Calculated properties

Task: estimate the DFT (PBEsol) result for In3Sc2YN6 (Imm2).
Answer: energy relative to the P4mm order with 40% unlike pairs -0.384 meV/atom